Relaxed structures from a DFT study of cyclo[C(CHCH)CHCHCHCH] adsorbed on Al/Ru-terminated RuAl(110)

They can include metastable forms and reference structures, such as a clean host or a free molecule. Learned potentials proposed many of the starting structures, and made any amorphous part.

A slab (Al32C7H6Ru32), relaxed in rev-vdW-DF2 with the first 32 atoms held:
77
Lattice="10.3674 0 0 -3.4558 9.7744 0 0 0 22.5" pbc="T T F"
Ru 0.864 1.222 6
Al 3.456 1.222 6
Ru 6.048 1.222 6
Al 8.639 1.222 6
Al 0 3.665 6
Ru 2.592 3.665 6
Al 5.184 3.665 6
Ru 7.776 3.665 6
Ru -0.864 6.109 6
Al 1.728 6.109 6
Ru 4.32 6.109 6
Al 6.912 6.109 6
Al -1.728 8.553 6
Ru 0.864 8.553 6
Al 3.456 8.553 6
Ru 6.048 8.553 6
Al 0 0 8.116
Ru 2.592 0 8.116
Al 5.184 0 8.116
Ru 7.776 0 8.116
Ru -0.864 2.444 8.116
Al 1.728 2.444 8.116
Ru 4.32 2.444 8.116
Al 6.912 2.444 8.116
Al -1.728 4.887 8.116
Ru 0.864 4.887 8.116
Al 3.456 4.887 8.116
Ru 6.048 4.887 8.116
Ru -2.592 7.331 8.116
Al 0 7.331 8.116
Ru 2.592 7.331 8.116
Al 5.184 7.331 8.116
Ru 0.852 1.216 10.194
Al 3.455 1.215 10.235
Ru 6.028 1.233 10.218
Al 8.63 1.211 10.226
Al -0.003 3.671 10.219
Ru 2.6 3.658 10.23
Ru 7.778 3.669 10.216
Ru -0.866 6.109 10.207
Ru 4.321 6.131 10.194
Al 6.913 6.092 10.207
Ru 0.87 8.543 10.212
Ru 6.056 8.546 10.2
Al -1.73 8.559 10.206
Al 3.461 8.581 10.178
Al 5.201 3.668 10.278
Al 1.716 6.108 10.264
Al 3.513 4.928 12.171
Al 5.132 0.016 12.329
Ru -0.847 2.44 12.308
Al 1.712 2.431 12.297
Al 6.945 2.404 12.291
Al -1.701 4.881 12.341
Al -0.053 7.339 12.279
Al 5.191 7.316 12.314
Ru 7.754 7.319 12.284
Ru 4.262 9.7 12.311
Ru -0.914 9.753 12.307
Al 6.865 9.768 12.342
Ru 2.583 7.348 12.429
Ru 4.323 2.436 12.459
Ru 0.9 4.932 12.455
Ru 6.057 4.857 12.473
C 1.773 6.207 13.96
C 4.702 5.039 14.318
C 3.42 4.269 14.353
C 2.094 4.867 14.406
C 5.175 2.74 14.54
C 5.782 4.094 14.488
C 3.745 2.869 14.564
H 1.106 6.759 14.643
H 4.7 6.04 14.751
H 5.705 1.893 14.976
H 3.05 2.147 14.993
H 6.663 4.336 15.087
H 1.424 4.391 15.137

A slab (Al32C7H6Ru32), relaxed in rev-vdW-DF2 with the first 32 atoms held:
77
Lattice="10.3674 0 0 -3.4558 9.7744 0 0 0 22.5" pbc="T T F"
Ru 0.864 1.222 6
Al 3.456 1.222 6
Ru 6.048 1.222 6
Al 8.639 1.222 6
Al 0 3.665 6
Ru 2.592 3.665 6
Al 5.184 3.665 6
Ru 7.776 3.665 6
Ru -0.864 6.109 6
Al 1.728 6.109 6
Ru 4.32 6.109 6
Al 6.912 6.109 6
Al -1.728 8.553 6
Ru 0.864 8.553 6
Al 3.456 8.553 6
Ru 6.048 8.553 6
Al 0 0 8.116
Ru 2.592 0 8.116
Al 5.184 0 8.116
Ru 7.776 0 8.116
Ru -0.864 2.444 8.116
Al 1.728 2.444 8.116
Ru 4.32 2.444 8.116
Al 6.912 2.444 8.116
Al -1.728 4.887 8.116
Ru 0.864 4.887 8.116
Al 3.456 4.887 8.116
Ru 6.048 4.887 8.116
Ru -2.592 7.331 8.116
Al 0 7.331 8.116
Ru 2.592 7.331 8.116
Al 5.184 7.331 8.116
Ru 0.866 1.222 10.206
Al 3.454 1.24 10.205
Ru 6.045 1.198 10.192
Al 0.003 3.66 10.219
Ru 2.588 3.663 10.215
Ru 7.766 3.672 10.228
Ru -0.852 6.116 10.194
Al 1.737 6.121 10.225
Ru 4.339 6.097 10.22
Al 6.912 6.114 10.239
Al -1.726 8.546 10.206
Al 3.452 8.524 10.181
Ru 0.856 8.56 10.202
Ru 6.042 8.562 10.212
Al 8.652 1.222 10.264
Al 5.166 3.66 10.276
Al 6.852 2.399 12.167
Ru 2.614 0.014 12.282
Al 5.18 0.016 12.318
Al 1.697 2.453 12.34
Al -1.709 4.9 12.296
Ru 0.85 4.894 12.307
Al 3.425 4.926 12.291
Al 0.044 7.34 12.343
Al 5.235 7.313 12.33
Ru -2.542 7.353 12.309
Ru 2.648 7.403 12.312
Al -3.402 9.766 12.279
Ru 4.329 9.762 12.431
Ru 9.466 2.402 12.454
Ru 4.304 2.47 12.472
Ru 6.048 4.883 12.462
C 8.57 1.149 13.962
C 5.642 2.309 14.313
C 6.92 3.092 14.332
C 8.253 2.494 14.392
C 4.558 3.248 14.485
C 5.159 4.606 14.537
C 6.59 4.486 14.567
H 9.233 0.6 14.651
H 5.655 1.314 14.761
H 7.281 5.208 15.002
H 4.622 5.452 14.969
H 3.679 3.003 15.085
H 8.912 2.968 15.134

A slab (Al32C7H6Ru32), relaxed in rev-vdW-DF2 with the first 32 atoms held:
77
Lattice="10.3674 0 0 -3.4558 9.7744 0 0 0 22.5" pbc="T T F"
Ru 0.864 1.222 6
Al 3.456 1.222 6
Ru 6.048 1.222 6
Al 8.639 1.222 6
Al 0 3.665 6
Ru 2.592 3.665 6
Al 5.184 3.665 6
Ru 7.776 3.665 6
Ru -0.864 6.109 6
Al 1.728 6.109 6
Ru 4.32 6.109 6
Al 6.912 6.109 6
Al -1.728 8.553 6
Ru 0.864 8.553 6
Al 3.456 8.553 6
Ru 6.048 8.553 6
Al 0 0 8.116
Ru 2.592 0 8.116
Al 5.184 0 8.116
Ru 7.776 0 8.116
Ru -0.864 2.444 8.116
Al 1.728 2.444 8.116
Ru 4.32 2.444 8.116
Al 6.912 2.444 8.116
Al -1.728 4.887 8.116
Ru 0.864 4.887 8.116
Al 3.456 4.887 8.116
Ru 6.048 4.887 8.116
Ru -2.592 7.331 8.116
Al 0 7.331 8.116
Ru 2.592 7.331 8.116
Al 5.184 7.331 8.116
Ru 0.871 1.241 10.185
Al 3.447 1.209 10.234
Ru 6.053 1.201 10.221
Al 8.624 1.223 10.233
Al 5.184 3.642 10.216
Al 0.006 3.681 10.203
Ru 2.59 3.667 10.194
Ru 7.784 3.667 10.19
Ru -0.866 6.112 10.21
Al 1.742 6.124 10.207
Ru 4.328 6.095 10.204
Al 6.924 6.102 10.2
Al -1.73 8.545 10.244
Ru 0.859 8.546 10.225
Ru 6.045 8.559 10.238
Al 3.45 8.536 10.276
Al -0.062 0.184 12.239
Al 5.214 7.271 12.23
Al 5.117 0.003 12.277
Ru 4.286 2.442 12.306
Al 6.893 2.441 12.3
Al 1.723 2.467 12.324
Ru -0.881 2.568 12.296
Ru 6.087 4.844 12.28
Al -1.7 4.945 12.335
Ru 0.902 4.902 12.284
Al 3.475 4.882 12.318
Al 0.041 7.313 12.301
Ru 7.777 7.299 12.414
Ru -0.968 9.746 12.402
Ru 7.785 0.027 12.46
Ru 2.654 7.368 12.51
C -2.546 8.896 13.776
C 5.24 8.52 14.148
C 6.683 8.107 14.22
C 4.114 7.489 14.267
C 2.89 8.243 14.472
H -1.728 8.993 14.52
C 3.273 9.682 14.503
C 8.157 0.034 14.553
H 4.304 6.564 14.82
H 6.051 0.678 14.88
H 8.738 0.856 14.972
H 6.863 7.463 15.096
H 2.1 7.874 15.133

A slab (Al32C7H6Ru32), relaxed in rev-vdW-DF2 with the first 32 atoms held:
77
Lattice="10.3674 0 0 -3.4558 9.7744 0 0 0 22.5" pbc="T T F"
Ru 0.864 1.222 6
Al 3.456 1.222 6
Ru 6.048 1.222 6
Al 8.639 1.222 6
Al 0 3.665 6
Ru 2.592 3.665 6
Al 5.184 3.665 6
Ru 7.776 3.665 6
Ru -0.864 6.109 6
Al 1.728 6.109 6
Ru 4.32 6.109 6
Al 6.912 6.109 6
Al -1.728 8.553 6
Ru 0.864 8.553 6
Al 3.456 8.553 6
Ru 6.048 8.553 6
Al 0 0 8.116
Ru 2.592 0 8.116
Al 5.184 0 8.116
Ru 7.776 0 8.116
Ru -0.864 2.444 8.116
Al 1.728 2.444 8.116
Ru 4.32 2.444 8.116
Al 6.912 2.444 8.116
Al -1.728 4.887 8.116
Ru 0.864 4.887 8.116
Al 3.456 4.887 8.116
Ru 6.048 4.887 8.116
Ru -2.592 7.331 8.116
Al 0 7.331 8.116
Ru 2.592 7.331 8.116
Al 5.184 7.331 8.116
Ru 0.868 1.211 10.208
Ru 6.014 1.233 10.216
Al 8.638 1.214 10.21
Ru 2.607 3.648 10.213
Al -0.005 3.674 10.203
Ru 7.76 3.673 10.222
Ru -0.864 6.12 10.204
Al 1.727 6.104 10.207
Ru 4.344 6.104 10.235
Al -1.73 8.543 10.186
Ru 0.859 8.549 10.206
Al 3.472 8.556 10.198
Ru 6.067 8.553 10.195
Al 3.441 1.212 10.254
Al 5.182 3.676 10.258
Al 6.911 6.089 10.266
Al 6.955 2.398 12.238
Al 3.399 4.922 12.247
Ru -0.854 2.45 12.292
Al 1.664 2.474 12.264
Al -1.741 4.932 12.316
Ru 0.826 4.908 12.303
Al 5.254 7.323 12.292
Ru -2.529 7.411 12.318
Ru 2.602 7.36 12.283
Ru 4.348 9.741 12.305
Al 1.774 9.758 12.253
Al 0.009 0.023 12.351
Al 0.031 7.348 12.368
Ru 2.632 0.003 12.464
Ru 4.21 2.483 12.558
Ru 6.062 4.819 12.585
C 3.23 1.195 14.015
C 4.61 1.455 14.429
C 4.004 3.893 14.417
C 4.994 2.833 14.539
C 6.33 3.485 14.548
C 4.765 5.175 14.455
H 5.351 0.663 14.614
H 2.447 1.632 14.66
C 6.152 4.899 14.724
H 4.281 6.117 14.72
H 7.242 2.956 14.837
H 3.013 3.814 14.869
H 6.867 5.594 15.161

A slab (Al32C7H6Ru32), relaxed in rev-vdW-DF2 with the first 32 atoms held:
77
Lattice="10.3674 0 0 -3.4558 9.7744 0 0 0 22.5" pbc="T T F"
Ru 0.864 1.222 6
Al 3.456 1.222 6
Ru 6.048 1.222 6
Al 8.639 1.222 6
Al 0 3.665 6
Ru 2.592 3.665 6
Al 5.184 3.665 6
Ru 7.776 3.665 6
Ru -0.864 6.109 6
Al 1.728 6.109 6
Ru 4.32 6.109 6
Al 6.912 6.109 6
Al -1.728 8.553 6
Ru 0.864 8.553 6
Al 3.456 8.553 6
Ru 6.048 8.553 6
Al 0 0 8.116
Ru 2.592 0 8.116
Al 5.184 0 8.116
Ru 7.776 0 8.116
Ru -0.864 2.444 8.116
Al 1.728 2.444 8.116
Ru 4.32 2.444 8.116
Al 6.912 2.444 8.116
Al -1.728 4.887 8.116
Ru 0.864 4.887 8.116
Al 3.456 4.887 8.116
Ru 6.048 4.887 8.116
Ru -2.592 7.331 8.116
Al 0 7.331 8.116
Ru 2.592 7.331 8.116
Al 5.184 7.331 8.116
Ru 0.87 1.216 10.212
Al 3.442 1.228 10.216
Ru 6.043 1.237 10.228
Al 8.652 1.225 10.194
Al 0.012 3.666 10.214
Ru 2.602 3.662 10.209
Ru 7.782 3.679 10.204
Ru -0.864 6.093 10.194
Al 1.74 6.126 10.228
Ru 4.331 6.103 10.231
Al 6.916 6.124 10.185
Al -1.754 8.539 10.236
Ru 0.835 8.538 10.176
Ru 6.02 8.56 10.224
Al 5.192 3.676 10.268
Al 3.451 8.548 10.265
Al 6.965 2.445 12.249
Al 1.67 9.731 12.157
Ru 2.565 0.024 12.313
Ru -0.817 2.415 12.274
Al 1.728 2.477 12.333
Ru 0.862 4.917 12.298
Al 3.418 4.921 12.282
Ru 7.729 7.225 12.317
Al -0.06 7.332 12.288
Al 5.169 7.324 12.315
Al 6.928 9.715 12.337
Ru 7.794 0.039 12.43
Ru 4.304 2.466 12.443
Al -1.691 4.836 12.361
Ru 2.576 7.359 12.412
Ru 6.106 4.842 12.474
C 4.974 3.98 13.973
C 6.894 1.22 14.243
C 5.403 1.464 14.275
C 4.784 0.148 14.407
C 2.335 8.91 14.372
C 3.643 9.562 14.426
H 4.383 4.756 14.504
C 4.704 2.698 14.559
H 2.151 7.854 14.649
H 0.258 9.757 14.597
H 7.539 1.938 14.758
H 4.458 9.148 15.025
H 3.871 2.626 15.271
